Simulation summary

GaN(10-10) with one OH on each top Ga and one H on each top N, after 1.0 OH per nm² are replaced by Cl, reaction OH(surface) + 1/2 Cl2(g) → Cl(surface) + 1/2 O2(g) + 1/2 H2(g), 0.99 nm² supercell by r2SCAN+rVV10 (remark: not checked against measurements) => average ΔE of reaction over the coverage range from zero to the present coverage 0.95 eV
β-Si3N4(10-10) with 4.5 NH2 per nm² and 4.5 NH per nm², after exchanging 4.5 NH2 per nm² for Br, reaction NH2(surface) + HBr(g) → Br(surface) + NH3(g), 1.32 nm² supercell by RPBE//r2SCAN+rVV10 (remark: not checked against measurements) => average ΔE of reaction over the coverage range from zero to the present coverage -0.01 eV, average ΔE of reaction over the coverage range from 3.0 per nm² to the present coverage 0.11 eV
restructured a-InGaZnO4 with OH groups after adsorption of 6.9 HCl molecules per nm², reaction HCl(g) → HCl(surface, split or whole), 1.16 nm² supercell by r2SCAN+rVV10 (remark: not checked against measurements; a rebuilt layer, which a real surface needn't reach; one patch of a glass that a learned potential made) => average ΔE of reaction over the coverage range from zero to the present coverage -1.48 eV, average ΔE of reaction over the coverage range from 5.2 per nm² to the present coverage -1.12 eV
rearranged fluorinated (0001) surface of hexagonal La2O3, with F, after O → 2 F exchange at 3.3 O per nm², reaction O(surface) + F2(g) → 2 F(surface) + 1/2 O2(g), 1.20 nm² supercell by RPBE//r2SCAN+rVV10 (remark: not checked against measurements; a rebuilt layer, which a real surface needn't reach; the slab may be too thin) => average ΔE of reaction over the coverage range from zero to the present coverage -4.70 eV
initially bare tetragonal SrTiO3(001), SrO-ended, after replacing 7.4 O per nm² by 2 Cl each, reaction O(surface) + Cl2(g) → 2 Cl(surface) + 1/2 O2(g), 1.21 nm² cell by r2SCAN+rVV10 (remark: not checked against measurements; a rebuilt layer, which a real surface needn't reach) => average ΔE of reaction over the coverage range from zero to the present coverage -1.51 eV
initially unpassivated rhodium (111) surface with chlorine adsorbed to an areal density of 16.1 atoms/nm², reaction 1/2 Cl2(g) → Cl(surface), 0.75 nm² supercell by rev-vdW-DF2//r2SCAN+rVV10 (remark: r2SCAN+rVV10 missed its lab check; a rebuilt layer, which a real surface needn't reach; r2SCAN+rVV10's magnetism here may be an artefact) => average ΔE of reaction over the coverage range from zero to the present coverage -1.20 eV, average ΔE of reaction over the coverage range from 12.1 per nm² to the present coverage -0.62 eV
HCl-adsorbed InP(110) (surface density 6.1 HCl nm⁻², no preadsorbed species), reaction HCl(g) → HCl(surface, split or whole), 1.47 nm² supercell by RPBE//r2SCAN+rVV10 (remark: r2SCAN+rVV10 missed its lab check on metals; a rebuilt layer, which a real surface needn't reach) => average ΔE of reaction over the coverage range from 4.1 per nm² to the present coverage -0.17 eV
initially bare rutile GeO2(110), after replacing 8.4 O per nm² by S, reaction O(surface) + H2S(g) → S(surface) + H2O(g), 1.07 nm² supercell by HSE06//r2SCAN+rVV10 (remark: not checked against measurements; a rebuilt layer, which a real surface needn't reach; sensitive to the slab's thickness) => average ΔE of reaction over the coverage range from zero to the present coverage 0.12 eV, average ΔE of reaction over the coverage range from 5.6 per nm² to the present coverage 0.34 eV